Formula; System; Functional; Result
entrance-channel complex of the protolysis InCl3(g) + (CH3)3CNH2(g) → In((CH3)3CNH)Cl2(g) + HCl(g); spin multiplicity 1; ωB97X-D3(BJ); "In-Cl distance (bond that the reaction breaks) 2.33 Å; In-Cl Mayer bond order (bond that the reaction breaks) 0.96; H-N distance (bond that the reaction breaks) 1.02 Å; H-N Mayer bond order (bond that the reaction breaks) 0.94; In-N distance (bond that the reaction forms) 2.25 Å; In-N Mayer bond order (bond that the reaction forms) 0.44"
gas-phase ligand exchange between InCl3 and Al(N(CH3)2)3 to form In(N(CH3)2)Cl2 and Al(N(CH3)2)2Cl; -; ωB97X-D3(BJ); "In-Cl distance (reacting bond in the first reactant) 2.28 Å; In-Cl Mayer bond order (reacting bond in the first reactant) 1.06; Hirshfeld charge on the In in the first reactant 0.67 e; Al-N distance (reacting bond in the second reactant) 1.78 Å; Al-N Mayer bond order (reacting bond in the second reactant) 1.11; Hirshfeld charge on the Al in the second reactant 0.58 e"
prereaction complex for gas-phase formation of In(CH3CH2O)Cl2 and HCl from InCl3 and CH3CH2OH by protonolysis; spin multiplicity 1; ωB97X-D3(BJ); "In-Cl distance (bond that the reaction breaks) 2.32 Å; In-Cl Mayer bond order (bond that the reaction breaks) 0.97; H-O distance (bond that the reaction breaks) 0.97 Å; H-O Mayer bond order (bond that the reaction breaks) 0.94; In-O distance (bond that the reaction forms) 2.24 Å; In-O Mayer bond order (bond that the reaction forms) 0.33"
the gas-phase protolysis InCl3 + CH3CH(CH3)OH → In(CH3CH(CH3)O)Cl2 + HCl; -; ωB97X-D3(BJ); "In-Cl distance (reacting bond in the first reactant) 2.28 Å; In-Cl Mayer bond order (reacting bond in the first reactant) 1.06; Hirshfeld charge on the In in the first reactant 0.67 e; H-O distance (reacting bond in the second reactant) 0.96 Å; H-O Mayer bond order (reacting bond in the second reactant) 0.98"